First-principles data

Compound & Space group & System & Theory & Remark & Result \\
\hline
amorphous HfO$_2$ surface carrying 6.7 × 10¹⁴ OH/cm² & - & band of the bend of OH bonded to two Hf (the highest in wavenumber of 5 such; one mode per cell) at the reacting site before the step O-H* + MoO2Cl2 → O-MoO2Cl* + HCl, 1.2 nm² cell & rev-vdW-DF2 & not checked against measurements; one small patch, and a learned potential made the glass & IR intensity per cell from the dynamic dipole normal to the surface 11 km/mol \\
wurtzite beryllia & P6$_3$mc, hexagonal & Li substitutional on Be (LiBe), net spin 1 μB at charge 0 and 0 μB at charge -1 & DFT (r2SCAN) & - & configuration coordinate displacement ΔQ for the 0/-1 transition 0.65 amu^½ Å; largest shift in atomic position between the relaxed 0 and -1 charge states 0.15 Å \\
a 3-atom Pt cluster on β-Si3N4(10-10) with 4.5 NH2 and 4.5 NH per nm² & - & lowest form found, unreacted with the surface & r2SCAN+rVV10 & this method missed its lab check; may include a change of the surface itself & energy per atom above the bulk-metal reference 2.13 eV; average energy per atom needed to remove all atoms of the cluster from the surface to vacuum as free atoms 3.98 eV \\
amorphous In-Ga-Zn oxide (In:Ga:Zn = 4:1:1) & - & O atom (bonded to 2 In and 1 Ga; 3.09 Å from the defect) at interstitial H (charge -1; as a hydroxyl; nearest metals In at 2.6 Å, In at 2.6 Å, In at 2.7 Å, Ga at 3.1 Å and In at 3.1 Å) & HSE06 on r2SCAN geometries & such values missed their lab check; a learned potential made the glass; metals trap two of the electrons, and in HSE06 such forms are almost never as stable as charge +1; includes a lasting rearrangement of the glass & ¹⁷O NMR quadrupolar coupling parameter C_Q 3.72 MHz \\
non-crystalline In–Ga–Zn oxide with [In]:[Ga]:[Zn] = 3:2:1 & - & O atom (bonded to 1 In, 1 Ga and 1 Zn at 1.83 to 2.15 Å) (the lower in coupling of 2 such), defect-free, quenched sample 7 & r2SCAN with semicore states & such values missed their lab check; a learned potential made the glass & ¹⁷O NMR quadrupolar coupling parameter C_Q 4.45 MHz \\
MFM capacitor at V = 0 (film: Pca21 HfO$_2$ (111), both electrodes: Ru (0001)) & - & 6 cation planes thick, hcp Ru strained to fit the film, abrupt single-domain model, polarization counted from cubic fluorite, with 1/2 O added and 1/2 H added for each outermost cation at its top interface, polarized away from the top interface & r2SCAN+rVV10 & the same calculation in HSE06 missed its lab check & electron SBH at the interface on the tail side of the polarization vector 2.56 eV; Φ$_n$ (P pointing toward the interface) 2.35 eV; Φ$_p$ (P pointing away from the interface) 2.37 eV; hole SBH at the interface on the head side of the polarization vector 2.58 eV \\
amorphous InGaO_x (In/Ga = 1/1) & - & Ga atom (with a share of the trapped electrons; neighbours O at 1.84, 1.94, 2.06 and 2.21 Å; nearest metal In at 2.69 Å; 1.7 Å from the defect) at an O vacancy holding one H (charge -1; as H on metal; the missing O was bonded to 3 In and 1 Ga; nearest metals Ga at 1.7 Å, In at 2.0 Å, In at 2.4 Å, In at 2.7 Å and In at 2.9 Å) & r2SCAN ΔSCF & not checked against measurements; a learned potential made the glass; the structure isn't a minimum in HSE06; it may ionize in a larger cell; metals trap two of the electrons, and in HSE06 such forms are almost never as stable as charge +1; without the cell's charged background, about 0.2 eV higher per unit of positive charge & ΔE$_B$(Ga 2p) with respect to the pristine-film Ga average -1.00 eV \\
Ti substituted at the Mo position in non-crystalline Mo$_2$C & - & mean over sites & DFT (r2SCAN) & not checked against measurements; a learned potential made the glass; sites were chosen for an easy hop of the host's atom & solute–vacancy binding energy for an adjacent Mo vacancy (positive = attraction) 0.08 eV; hopping barrier to a neighbouring vacant Mo site 0.70 eV; vacancy-assisted diffusion activation energy measured from the Mo self-diffusion value (difference of migration barriers, less the binding to the vacancy) -0.44 eV \\
Cl at the Σ5 (310)[001] symmetric tilt grain boundary in bcc W & - & 1.26 solute atoms per nm² & DFT (r2SCAN) & this method missed its lab check & lowest segregation energy E$_{seg}$,min with respect to the most stable solute site in bulk W (negative if bound) -2.34 eV \\
hexagonal germania & - & missing O atom adjacent to an Al substitutional on Ge (VO–AlGe), charge 0, spin 1/2, about C1 symmetry, nucleus: Al with 4 O at 1.69 to 1.97 Å, part of the defect, 4.35 Å from the atom with the most spin & hybrid DFT (HSE06) & - & ²⁷Al nuclear quadrupole coupling constant (NQCC) 17.4 MHz; quadrupole asymmetry parameter 0.15; Voronoi spin population of the atom 0.001 electrons \\
AlN (aluminum nitride) & - & Zn substitutional on Al adjacent to a Si substitutional on Al (ZnAl–SiAl), charge +1, spin 1/2, about C1 symmetry, nucleus: Si with 4 N at 1.74 to 1.79 Å, part of the defect, 3.76 Å from the atom with the most spin & hybrid DFT (HSE06) & the isotropic part lacks core polarization & ²⁹Si a$_{iso}$ 1.43 MHz; anisotropic ²⁹Si hyperfine constant b (A∥ = a + 2b) -0.23 MHz \\
HfZrO$_4$ (HZO) & Pc, monoclinic & La substitutional on Hf (LaHf), net spin 1 μB at charge 0 and 0 μB at charge -1 & DFT (r2SCAN) & the same atoms are lower as another defect; such values missed their lab check & ħΩ (charge 0, 0/-1 configuration coordinate) 24 meV; relaxation energy in charge state -1, from the equilibrium geometry of charge state 0 1.12 eV; S$_{HR}$ in charge state -1, from the geometry of charge state 0 32; ħΩ (charge -1, 0/-1 configuration coordinate) 29 meV; emission FWHM at 0 K for electron capture in charge state 0 0.56 eV \\
β-gallium(III) oxide & C2/m, monoclinic & N substitutional on O adjacent to a Mg substitutional on Ga (NO–MgGa), charge +3, spin 1/2, on the O site with 3 Ga at a mean 1.91 Å and the Ga site with 6 O at a mean 2.00 Å, about C1 symmetry, nucleus: O with 1 N at 1.34 Å, 1 Ga at 1.98 Å and 1 Mg at 2.17 Å, 1.34 Å from the atom with the most spin & hybrid DFT (HSE06) & - & smallest-magnitude principal value of the ¹⁷O hyperfine tensor 4.04 MHz; intermediate-magnitude principal value of the ¹⁷O hyperfine tensor 6.99 MHz; ¹⁷O principal hyperfine coupling constant (largest in magnitude) -77.3 MHz; core-polarisation term of the isotropic ¹⁷O HFCC 20.2 MHz \\
alpha-aluminum oxide & - & Mg substitutional on Al adjacent to a La substitutional on Al (MgAl–LaAl), in its lowest form at each charge & hybrid DFT (HSE06) & the supercell may bias an open shell's anisotropy; not checked against measurements & slope of the defect formation energy versus biaxial strain in the (001) plane (tensile positive) for charge state 0 -663 meV/%; strain sensitivity of the defect formation energy under [100] uniaxial tensile stress, signed minimum over orientations (q = 0) -277 meV/%; rate of change of the formation energy with uniaxial-stress tensile strain along [100], q = 0, highest value over orientations -202 meV/% \\
an O vacancy with added H near the interface of monoclinic HfO2(001) on amorphous SiO2 & - & 1.5 Å into the monoclinic HfO2 from interface 1 & HISS & one site in one model; a metastable level in HSE06; the passivant doesn't stay bonded at the defect; the defect moves or rebonds away from this site; its depth differs with its charge; the same calculation in HSE06 missed its lab check & trap level E$_t$(+3/+2) above E$_V$ of monoclinic HfO$_2$ 4.47 eV; trap level E$_t$(+2/+1) above E$_V$ of monoclinic HfO$_2$ 2.94 eV \\
(101)-oriented α-cristobalite SiO$_2$ with a single-silanol surface concentration of 4.9 × 10¹⁴ cm⁻² & - & Ga atom (in a molecule with no bond to the surface; bonded to C) of intact adsorbed GaMe, coverage 0.61 per nm² & HSE06 ΔSCF on r2SCAN+rVV10 geometries & its lab check passed, but had no case like this; its calibration, in a metal, may not carry over; at best metastable, as a reacted form is lower & binding energy E$_b$ of the gallium 2p3/2 level with respect to the vacuum level of the surface without adsorbates (calibrated to one measured line) 1122.73 eV \\
SiH$_2$F(SiH$_3$) + S(O)$_2$(OH)(OOH) → SiH$_2$F(OSiH$_3$) + H$_2$SO$_4$ (in water) & - & undissociated molecules at 1 mol/L in pure water, no explicit solvent & r2SCAN-D4/SMD//B3LYP-D4 & checked against only a few measurements & reaction free energy at 25 °C -538.7 kJ/mol \\
hexagonal lanthana & P-3m1, trigonal & N substitutional on O adjacent to a Ge substitutional on La (NO–GeLa), charge +3, spin 1/2, on the O site with 4 La at a mean 2.39 Å, about C1 symmetry, nucleus: O with 1 N at 1.35 Å and 5 La at 2.76 to 3.17 Å, 1.35 Å from the atom with the most spin & hybrid DFT (HSE06) & - & ¹⁷O isotropic hyperfine coupling constant -29.8 MHz; axial component of the ¹⁷O hyperfine tensor, (A∥ − A$_{iso}$)/2 -52.0 MHz; nuclear quadrupole coupling constant of ¹⁷O -11.2 MHz; quadrupole asymmetry parameter 0.80; Voronoi spin population of the atom 0.298 electrons; net s-electron spin within the atom's projector augmented-wave sphere 0.005 electrons \\
the reaction Mo(C6H6)2(g) + Si2H6(g) → MoSi2(s) + C6H6(g) + 3 C2H2(g) + 3 H2(g) & - & - & CCSD(T) with measured sublimation enthalpies and rev-vdW-DF2's formation energy of the solid & - & heat of reaction at 298 K (ΔH) 2.46 eV \\
interstitial Rh in amorphous TiO$_2$ & - & charge +3, Fermi level at mid-gap, mean over cells' lowest sites & r2SCAN+rVV10 on r2SCAN geometries & not checked against measurements; a learned potential made the glass & dissolution energy relative to bulk Rh -0.69 eV; insertion energy relative to an isolated Rh atom -6.47 eV \\
reaction TaH3Cp2(g) + 2 SiH4(g) → TaSi2(s) + 2 CpH(g) + 9/2 H2(g) & - & - & RPBE//rev-vdW-DF2 & this method missed its lab check, putting depositions too far uphill & reaction energy from total electronic energies -0.67 eV; free energy change of the reaction at 200 °C, 1 bar of each gas -2.81 eV; free energy change of the reaction at 300 °C, 1 bar of each gas -3.24 eV; free energy change of the reaction at 400 °C, 1 bar of each gas -3.67 eV \\
cubic Y2O3 & Ia-3 & Hf on Y's site next to Zr on Y's site, charge +1, spin 1/2, on the Y site with 6 O at a mean 2.28 Å and the Y site with 6 O at a mean 2.28 Å, about C1 symmetry & DD-PBE0 on HSE06 geometries & - & sum of Hf atomic spin populations 0.01 electrons; sum of O atomic spin populations 0.39 electrons; sum of Y atomic spin populations 0.30 electrons; sum of Zr atomic spin populations 0.30 electrons \\
non-crystalline In–Ga–Zn oxide with [In]:[Ga]:[Zn] = 2:1:2 & - & O atom (bonded to 2 In, 1 Ga and 1 Zn; 3.13 Å from the defect) at an O vacancy with one H 2.1 Å away (charge -1; as H on metal; the missing O was bonded to 3 In and 1 Zn; the metals nearest to the vacant site are Zn at 1.7 Å, In at 1.7 Å, In at 2.1 Å, In at 2.6 Å and Zn at 3.6 Å) & LAK on r2SCAN geometries & such values missed their lab check; a learned potential made the glass; it may ionize in a larger cell; metals trap two of the electrons, and in HSE06 such forms are almost never as stable as charge +1 & ¹⁷O NMR quadrupolar coupling parameter C_Q -3.28 MHz \\
amorphous InZnO_x (In/Zn = 5/1) & - & O atom (bonded to 4 In; 2.80 Å from the defect) at an O vacancy (charge 0; the missing O was bonded to 3 In and 1 Zn; nearest metals In at 2.0 Å, In at 2.2 Å, In at 2.5 Å, Zn at 3.3 Å and In at 3.5 Å) & LAK on r2SCAN geometries & such values missed their lab check; a learned potential made the glass; it may ionize in a larger cell & ¹⁷O NMR quadrupolar coupling parameter C_Q -1.77 MHz \\
tetragonal PbTiO3 & P4mm & Pt on Ti's site & DFT (r2SCAN) & the spin is unsure & unpaired-spin count for q = +1 1; unpaired-spin count for q = 0 0.0; unpaired-spin count for q = -2 0.0; unpaired-spin count for q = -4 0.0 \\
Ge in place of one Si atom in the top plane of the Si/Ti-terminated Ti5Si3(0001) surface & - & - & BEEF-vdW on rescaled rev-vdW-DF2 geometries & the same calculation in rev-vdW-DF2 missed its lab check on pure metals; reference state: run without spin, though it may be magnetic & energy change on moving the impurity to this site from an equivalent site 5.1 Å below the surface -0.45 eV \\
H/Ge(111) (1 ML, on-top sites) & - & ordered monolayer of the alkyne C12H5F17 (Ge-H* + R-C≡CH → Ge-CH=CHR*, R = 1H,1H,2H,2H-perfluorodecyl), 2.89 molecules per nm², 2 per cell & optB88-vdW on rev-vdW-DF2 geometries & this kind of calculation missed its lab check; such changes were mostly too negative & coating-induced vacuum level shift without band bending 0.91 eV \\
clean w-ZnO(10-10) & - & etch step *OH + *OH → *O + H2O(g) (H2O forming from OH and a neighbouring OH; once the site has reacted with 2 HF), 1.34 nm² cell & transition-state theory on HSE06-D3(BJ)//r2SCAN+rVV10 & not checked against measurements; the initial surface may have a lower form; the products lie above the transition state & base-10 logarithm of the rate constant k (s⁻¹) for crossing the activation barrier at 25 °C -15.8; base-10 logarithm of the rate constant k (s⁻¹) for crossing the activation barrier at 250 °C -3.3; base-10 logarithm of the rate constant k (s⁻¹) for crossing the activation barrier at 600 °C 3.4 \\
gaseous GaCl(NEtMe) & - & name: chloro(ethylmethylamido)gallium & binary-encounter-Bethe (BEB) theory on Hartree-Fock orbitals with an ωB97M-V threshold & this method missed its lab check & total electron-impact ionization cross section at the peak 16.1 Å² \\
non-crystalline In–Ga–Zn oxide with [In]:[Ga]:[Zn] = 1:2:1 & - & Ga atom (bonded to 5 O at 1.83 to 2.04 Å), defect-free, quenched sample 5 & r2SCAN with semicore states & such values missed their lab check; a learned potential made the glass; the sign means little, as η is near 1 & C_Q (e²qQ/h) of ⁷¹Ga -10.4 MHz \\
WSe2 & - & recoiling W atom, 2H polytype, bonded to 6 Se, 150-atom cell at 0 K, at r2SCAN+rVV10's lattice, kicked about 3° off [-1010], 38° from pointing at a bonded neighbour, on a line that passes 1.6 Å from the W atom 2.9 Å ahead, one trajectory after a recoil of 42.8 eV & r2SCAN molecular dynamics & - & number of selenium vacancies remaining 0.00; number of tungsten vacancies remaining 1; number of displaced atoms remaining (interstitial, off-site or antisite) 2; number of same-species replacements 0.00; final distance of the primary recoil atom from its original lattice site 3.2 Å \\
reaction Hf(NH2)Cp2Cl2* → Hf(HCl)Cp2(NH)Cl* on Hf/N-terminated HfN(100) & - & - & RPBE//rev-vdW-DF2 & this method puts whole depositions too far uphill; an adsorbate's ring lies on the surface, and has nearly left its metal & energy change of the surface reaction, each species adsorbed on its own 1.93 eV \\